DFT results

Calculations on a loss peak (mostly the Si-H stretch of SiH bonded to three Si) in the infrared difference spectrum (after less before, reacting groups only, field normal to the surface, 20 cm-1 line width) of the step Si-H* + HfI4 → Si-HfI3* + HI on H–Si(100)(2×1) with one Si–H bond per dimer atom (simulation cell of 1.2 nm²) with r²SCAN+rVV10 (remark: the product may have lower forms) yield a harmonic vibrational frequency of 2157 cm⁻¹.